Relaxed structures from a DFT study of these cases:
- the sublimation Ti2(dmap)2(OiPr)6(s) → Ti2(dmap)2(OiPr)6(g); molecular crystal, hypothetical packing copied from the Zr analogue, an ordered model of a disordered crystal
- the sublimation 1/2 Ti2(dmap)2(OiPr)6(s) → TiC14H33NO4(g); molecular crystal, hypothetical packing copied from the Zr analogue, an ordered model of a disordered crystal
- solid Ti2(dmap)2(OiPr)6; molecular crystal, hypothetical packing copied from the Zr analogue, an ordered model of a disordered crystal
- gaseous Ti2(dmap)2(OiPr)6; hypothetical packing copied from the Zr analogue, an ordered model of a disordered crystal
- gaseous TiC14H33NO4, the monomer of Ti2(dmap)2(OiPr)6; hypothetical packing copied from the Zr analogue, an ordered model of a disordered crystal

They can include metastable forms, forms that only their symmetry keeps from distorting, and reference structures, such as a clean host or a free molecule. Many lattices were held, and may come from another functional.

A free molecule (28 C, 66 H, 2 N, 8 O and 2 Ti atoms), relaxed in rev-vdW-DF2:
106
pbc="F F F"
H 2.265 1.899 3.881
H 1.404 0.565 4.696
H 1.394 2.205 5.412
H -1.162 0.505 4.647
H -2.06 1.842 3.874
H -1.197 2.122 5.412
H 4.385 2.36 -0.887
H 4.923 2.558 0.802
H 4.755 3.989 -0.258
H 1.733 4.18 2.014
H 3.145 5.1 1.422
H 3.382 3.692 2.498
H 4.109 0.774 2.949
H 4.8 -0.217 1.641
H 5.132 -0.639 3.346
H 2.538 -3.191 2.226
H 4.209 -3.03 2.841
H 3.817 -2.546 1.163
H 1.577 -4.51 -0.696
H 0.044 -3.992 0.055
H 1.371 -2.813 -0.15
H -0.876 -4.128 -3.603
H -1.366 -4.66 -1.971
H 0.107 -5.336 -2.724
H -4.378 -0.78 -4.401
H -4.096 -1.669 -2.878
H -2.776 -1.498 -4.055
H -4.095 1.939 -1.766
H -4.72 0.317 -1.368
H -5.23 1.129 -2.883
H -2.801 1.067 0.25
H -3.196 2.782 0.558
H -1.984 1.944 1.576
H -0.221 3.712 1.036
H -1.452 4.587 0.08
H 0.107 4.14 -0.669
H 4.068 -0.224 -0.525
H 4.484 -0.073 -2.256
H 3.666 -1.55 -1.651
H 0.228 -1.4 3.118
H -0.06 -2.943 2.275
H -1.196 -2.398 3.546
H 0.084 3.068 3.486
H 2.279 3.61 -0.374
H 2.749 -1.2 3.715
H 1.185 -3.085 -2.648
H -2.857 1.025 -3.697
H -1.717 2.604 -1.405
H 2.454 1.276 -1.657
H -1.889 -0.473 2.175
H -0.198 -1.419 -4.341
H 0.452 -0.115 -5.406
H -1.166 0.047 -4.66
H 0.782 2.266 -2.583
H -0.702 2.068 -3.539
H 0.887 2.105 -4.381
H -5.223 -2.12 -0.765
H -4.753 -3.447 0.343
H -3.714 -3.034 -1.064
H -5.324 -0.525 0.996
H -3.931 -0.257 2.068
H -4.888 -1.768 2.217
H 2.477 0.356 -3.969
H 1.878 -1.214 -3.347
H -1.961 -2.9 0.338
H -2.78 -2.973 1.926
O 0.109 1.316 2.424
O 2.329 1.907 0.768
O 2.112 -0.598 1.869
O -0.481 -2.131 -1.923
O -2.162 0.068 -2.021
O -0.232 1.495 -0.53
O 1.415 -0.333 -0.876
O -0.569 -0.791 0.639
C 1.371 1.642 4.465
C -1.156 1.589 4.449
C 4.321 3.009 -0.002
C 2.774 4.093 1.671
C 4.368 -0.252 2.653
C 3.443 -2.567 2.199
C 0.864 -3.674 -0.608
C -0.5 -4.425 -2.611
C -3.641 -0.987 -3.609
C -4.389 0.969 -2.19
C -2.384 2.036 0.557
C -0.671 3.81 0.036
C 3.733 -0.455 -1.545
C -0.55 -2.062 2.718
C 0.106 1.971 3.674
C 2.87 3.168 0.458
C 3.129 -1.147 2.669
C 0.318 -3.297 -1.983
C -3.219 0.313 -2.923
C -1.271 2.475 -0.396
C 2.37 0.18 -1.791
C -1.396 -1.329 1.677
C -0.151 -0.334 -4.503
C 0.355 1.776 -3.465
C -4.362 -2.608 -0.283
C -4.477 -1.02 1.496
C 1.851 -0.124 -3.188
C -2.451 -2.282 1.109
N 0.442 0.31 -3.316
N -3.612 -1.638 0.501
Ti 1.059 0.614 1.015
Ti -0.567 -0.391 -1.289

The crystal (TiC14H33NO4), relaxed in rev-vdW-DF2 with the lattice free:
{"group": "P-1", "cell": {"a": 9.971, "b": 12.035, "c": 16.969, "alpha": 99.43, "beta": 104.05, "gamma": 111.04}, "sites": [["C", "2i", 0.0887, 0.7557, 0.9742], ["C", "2i", 0.1182, 0.2589, 0.8698], ["C", "2i", 0.1225, 0.2423, 0.4727], ["C", "2i", 0.1276, 0.8952, 0.3758], ["C", "2i", 0.1425, 0.5826, 0.9215], ["C", "2i", 0.1722, 0.1663, 0.903], ["C", "2i", 0.1837, 0.3139, 0.4134], ["C", "2i", 0.1861, 0.064, 0.1111], ["C", "2i", 0.2026, 0.5981, 0.7088], ["C", "2i", 0.205, 0.6565, 0.6355], ["C", "2i", 0.2056, 0.1932, 0.1542], ["C", "2i", 0.2154, 0.4498, 0.4462], ["C", "2i", 0.2202, 0.4764, 0.6911], ["C", "2i", 0.2248, 0.0471, 0.6361], ["C", "2i", 0.2276, 0.9938, 0.3433], ["C", "2i", 0.2371, 0.6342, 0.4022], ["C", "2i", 0.2453, 0.5201, 0.1533], ["C", "2i", 0.2608, 0.6521, 0.1857], ["C", "2i", 0.2762, 0.8858, 0.8715], ["C", "2i", 0.2873, 0.7839, 0.9115], ["C", "2i", 0.303, 0.1818, 0.6896], ["C", "2i", 0.3404, 0.998, 0.6205], ["C", "2i", 0.344, 0.2249, 0.9487], ["C", "2i", 0.3536, 0.2594, 0.2288], ["C", "2i", 0.3687, 0.09, 0.4152], ["C", "2i", 0.3985, 0.5188, 0.1542], ["C", "2i", 0.419, 0.5502, 0.3942], ["C", "2i", 0.4254, 0.9615, 0.8592], ["H", "2i", 0.0055, 0.7851, 0.1632], ["H", "2i", 0.016, 0.2484, 0.4759], ["H", "2i", 0.025, 0.3073, 0.0287], ["H", "2i", 0.0302, 0.8234, 0.3232], ["H", "2i", 0.0352, 0.5212, 0.927], ["H", "2i", 0.0787, 0.0166, 0.058], ["H", "2i", 0.0836, 0.8417, 0.9635], ["H", "2i", 0.0838, 0.9377, 0.4203], ["H", "2i", 0.0983, 0.1441, 0.4507], ["H", "2i", 0.1093, 0.4535, 0.4518], ["H", "2i", 0.1147, 0.136, 0.949], ["H", "2i", 0.1162, 0.6102, 0.3931], ["H", "2i", 0.1188, 0.5904, 0.576], ["H", "2i", 0.1247, 0.4068, 0.6363], ["H", "2i", 0.1446, 0.3391, 0.9224], ["H", "2i", 0.1498, 0.0419, 0.5737], ["H", "2i", 0.1513, 0.6514, 0.1885], ["H", "2i", 0.1622, 0.5351, 0.8673], ["H", "2i", 0.17, 0.7758, 0.0378], ["H", "2i", 0.1702, 0.4829, 0.0861], ["H", "2i", 0.1756, 0.2928, 0.8251], ["H", "2i", 0.183, 0.7397, 0.6488], ["H", "2i", 0.1846, 0.0077, 0.1563], ["H", "2i", 0.1937, 0.8507, 0.4091], ["H", "2i", 0.2068, 0.2818, 0.5368], ["H", "2i", 0.2114, 0.2476, 0.1071], ["H", "2i", 0.2189, 0.2166, 0.6999], ["H", "2i", 0.2228, 0.4386, 0.7461], ["H", "2i", 0.2359, 0.6026, 0.9804], ["H", "2i", 0.2467, 0.9484, 0.9127], ["H", "2i", 0.2662, 0.9473, 0.2967], ["H", "2i", 0.2677, 0.6831, 0.3554], ["H", "2i", 0.2803, 0.0704, 0.0863], ["H", "2i", 0.283, 0.9023, 0.5792], ["H", "2i", 0.2905, 0.3055, 0.4116], ["H", "2i", 0.2996, 0.7087, 0.1439], ["H", "2i", 0.3013, 0.4896, 0.5109], ["H", "2i", 0.3017, 0.6648, 0.7639], ["H", "2i", 0.3069, 0.6983, 0.4666], ["H", "2i", 0.3173, 0.6828, 0.6267], ["H", "2i", 0.3268, 0.4909, 0.6772], ["H", "2i", 0.3337, 0.73, 0.8764], ["H", "2i", 0.3349, 0.1375, 0.4629], ["H", "2i", 0.3452, 0.6969, 0.2495], ["H", "2i", 0.352, 0.2059, 0.2756], ["H", "2i", 0.3646, 0.8228, 0.9779], ["H", "2i", 0.3676, 0.3527, 0.2589], ["H", "2i", 0.3717, 0.2405, 0.6579], ["H", "2i", 0.3781, 0.3092, 0.9998], ["H", "2i", 0.3783, 0.1897, 0.7517], ["H", "2i", 0.3793, 0.1594, 0.9767], ["H", "2i", 0.3861, 0.424, 0.1294], ["H", "2i", 0.4048, 0.2499, 0.9035], ["H", "2i", 0.4127, 0.0565, 0.5901], ["H", "2i", 0.4137, 0.9985, 0.6809], ["H", "2i", 0.4154, 0.0373, 0.8334], ["H", "2i", 0.4369, 0.0452, 0.4462], ["H", "2i", 0.4397, 0.4659, 0.3879], ["H", "2i", 0.4412, 0.16, 0.3913], ["H", "2i", 0.4432, 0.59, 0.3426], ["H", "2i", 0.4456, 0.5754, 0.1144], ["H", "2i", 0.4518, 0.2685, 0.2071], ["H", "2i", 0.4525, 0.9024, 0.8145], ["H", "2i", 0.4799, 0.9984, 0.0803], ["H", "2i", 0.4809, 0.5572, 0.2187], ["H", "2i", 0.5, 0.618, 0.4556], ["N", "2i", 0.1348, 0.6984, 0.9079], ["N", "2i", 0.2617, 0.5212, 0.3887], ["O", "2i", 0.0688, 0.5785, 0.7305], ["O", "2i", 0.0754, 0.186, 0.1778], ["O", "2i", 0.0795, 0.266, 0.3295], ["O", "2i", 0.1328, 0.0621, 0.8363], ["O", "2i", 0.1333, 0.9727, 0.6749], ["O", "2i", 0.145, 0.0528, 0.3013], ["O", "2i", 0.1584, 0.8286, 0.7922], ["O", "2i", 0.1779, 0.4443, 0.2007], ["Ti", "2i", 0.0261, 0.924, 0.7454], ["Ti", "2i", 0.0316, 0.3319, 0.2309]]}

A free molecule (28 C, 66 H, 2 N, 8 O and 2 Ti atoms), relaxed in rev-vdW-DF2:
106
pbc="F F F"
H 2.558 -1.482 3.371
H 3.667 -0.083 3.46
H 4.317 -1.748 3.484
H 5.16 0.477 1.419
H 5.095 -0.584 -0.018
H 5.821 -1.183 1.499
H 3.251 2.807 -2.874
H 3.052 1.595 -4.173
H 4.685 2.176 -3.733
H 3.785 -0.82 -3.766
H 4.425 -1.294 -2.17
H 5.425 -0.303 -3.274
H -0.321 -2.893 -2.16
H 0.157 -4.186 -1.027
H 0.379 -4.421 -2.786
H 3.867 -3.637 -1.418
H 2.921 -4.906 -2.249
H 2.629 -4.559 -0.519
H -3.199 -3.755 -1.04
H -3.774 -2.778 0.345
H -2.021 -2.902 -0.002
H -5.254 -1.351 -1.238
H -4.714 -2.385 -2.594
H -4.521 -0.616 -2.689
H -5.059 3.166 1.858
H -4.503 1.535 2.329
H -4.741 1.924 0.609
H -1.41 3.68 2.752
H -2.357 2.386 3.528
H -3.083 4.009 3.283
H -0.026 1.623 2.608
H 1.112 2.945 2.998
H 1.739 1.359 2.454
H 3.012 2.405 0.504
H 2.484 4.021 1.062
H 2.161 3.503 -0.619
H 1.049 -0.948 -3.922
H 0.105 0.062 -5.049
H -0.699 -1.255 -4.139
H 0.614 -3.296 2.869
H 1.26 -2.859 1.253
H -0.388 -3.515 1.41
H 3.507 -2.103 1.134
H 4.457 1.126 -1.476
H 2.086 -2.631 -2.853
H -2.328 -1.697 -2.142
H -2.891 3.657 0.793
H 0.101 3.352 0.795
H 0.588 1.253 -2.916
H 0.552 -0.86 2.646
H -3.568 2.863 -2.917
H -3.536 3.053 -1.138
H -3.914 1.456 -1.841
H -1.319 3.822 -1.019
H -1.299 3.859 -2.815
H -0.009 2.996 -1.892
H -3.478 0.537 4.619
H -3.428 -1.252 4.707
H -3.875 -0.437 3.172
H -1.217 0.711 5.352
H 0.095 -0.112 4.48
H -1.05 -1.073 5.475
H -1.577 1.816 -4.04
H -2.351 0.422 -3.221
H -2.318 -1.635 2.083
H -1.517 -2.41 3.477
O 2.626 -0.255 0.984
O 2.523 0.517 -1.778
O 1.822 -2.034 -0.908
O -2.832 -0.436 -0.597
O -2.145 1.755 0.973
O 0.499 1.522 -0.032
O -0.263 -0.185 -1.694
O -0.316 -0.811 0.791
C 3.538 -1.099 3.053
C 5.015 -0.561 1.078
C 3.694 1.911 -3.334
C 4.4 -0.485 -2.915
C 0.42 -3.682 -1.97
C 2.874 -4.106 -1.493
C -3.019 -2.837 -0.456
C -4.479 -1.481 -2.009
C -4.403 2.328 1.574
C -2.415 3.248 2.848
C 0.929 2.09 2.325
C 2.215 3.162 0.427
C 0.072 -0.47 -4.084
C 0.364 -2.865 1.886
C 3.648 -1.074 1.529
C 3.803 0.784 -2.307
C 1.816 -3.069 -1.867
C -3.105 -1.605 -1.352
C -2.95 2.794 1.492
C 0.882 2.566 0.874
C -0.221 0.499 -2.946
C -0.182 -1.449 2.065
C -3.312 2.364 -1.961
C -1.076 3.243 -1.921
C -3.219 -0.371 4.053
C -0.957 -0.197 4.787
C -1.564 1.187 -3.125
C -1.515 -1.5 2.826
N -1.881 2.006 -1.934
N -1.828 -0.318 3.627
Ti 1.508 -0.28 -0.479
Ti -1.335 0.567 -0.125

A free molecule (14 C, 33 H, 1 N, 4 O and 1 Ti atoms), relaxed in rev-vdW-DF2:
53
pbc="F F F"
H 4.179 -0.247 -2.189
H 3.538 -1.692 -1.352
H 3.585 -0.118 -0.508
H 0.695 -0.727 -3.66
H 1.817 -2.052 -3.243
H 2.421 -0.607 -4.106
H -3.467 1.034 -3.351
H -3.501 -0.573 -2.567
H -1.961 0.087 -3.184
H -3.708 1.806 0.373
H -4.548 0.457 -0.442
H -4.526 2.081 -1.192
H -1.222 3.673 0.988
H 0.125 4.558 1.759
H -0.202 2.854 2.206
H 2.207 2.192 1.591
H 2.578 3.885 1.138
H 2.828 2.569 -0.043
H 1.984 -0.129 3.993
H 2.698 -0.929 2.565
H 2.109 -1.909 3.944
H 1.904 0.807 -2.102
H -2.043 1.912 -1.483
H 0.73 3.817 -0.562
H -0.226 -1.125 3.483
H -1.471 -2.828 -0.982
H -0.888 -4.098 0.15
H 0.284 -3.07 -0.763
H -2.78 -1.892 0.751
H -2.036 -1.267 2.238
H -2.176 -3.045 2.001
H 1.337 -2.407 1.176
H 0.261 -3.231 2.356
O 1.059 -0.74 -1.031
O -1.898 0.089 -0.525
O 0.273 1.852 -0.235
O 0.303 0.083 1.903
C 3.415 -0.604 -1.48
C 1.719 -0.958 -3.333
C -2.91 0.349 -2.693
C -3.935 1.358 -0.606
C -0.197 3.577 1.376
C 2.18 2.926 0.771
C 1.917 -1.009 3.337
C 2.011 -0.292 -1.991
C -2.646 0.991 -1.334
C 0.745 3.092 0.277
C 0.542 -1.074 2.683
C -0.688 -3.085 -0.254
C -1.996 -2.075 1.496
C 0.413 -2.3 1.769
N -0.689 -2.077 0.816
Ti -0.144 0.114 0.073

A free molecule (14 C, 33 H, 1 N, 4 O and 1 Ti atoms), relaxed in rev-vdW-DF2:
53
pbc="F F F"
H 0.677 -1.213 4.413
H 0.786 -2.437 3.114
H -0.603 -1.313 3.169
H 3.278 0.184 1.998
H 3.103 -1.539 2.432
H 3.03 -0.286 3.705
H 3.036 3.536 -0.706
H 3.399 1.839 -1.139
H 2.479 2.206 0.348
H 0.563 2.747 -3.487
H 2.267 2.213 -3.437
H 1.844 3.895 -3.003
H -3.695 3.192 0.502
H -3.186 1.721 -0.386
H -2.281 3.25 -0.589
H -1.939 1.064 3.125
H -2.973 0.414 1.817
H -3.492 1.859 2.741
H -3.808 -2.343 0.027
H -2.392 -2.822 1.004
H -2.945 -3.861 -0.346
H 0.915 0.611 2.705
H 0.584 3.069 -1.004
H -1.546 3.138 1.796
H -2.369 -2.037 -1.965
H 2.514 -1.357 -1.706
H 2.031 -3.062 -2.01
H 2.022 -2.389 -0.335
H 0.92 -0.628 -3.293
H -0.813 -0.952 -3.079
H 0.277 -2.288 -3.595
H -0.184 -2.974 -0.026
H -0.527 -3.609 -1.672
O 0.94 -0.683 1.099
O 0.852 1.077 -1.465
O -0.776 1.542 0.778
O -1.74 -0.713 -0.52
C 0.48 -1.404 3.346
C 2.756 -0.519 2.664
C 2.642 2.508 -0.698
C 1.513 2.846 -2.942
C -2.827 2.623 0.133
C -2.625 1.336 2.308
C -2.818 -2.818 -0.012
C 1.247 -0.421 2.466
C 1.339 2.415 -1.489
C -1.914 2.223 1.289
C -1.903 -2.049 -0.957
C 1.836 -2.164 -1.392
C 0.192 -1.379 -2.965
C -0.513 -2.695 -1.041
N 0.449 -1.702 -1.551
Ti -0.101 0.15 -0.169
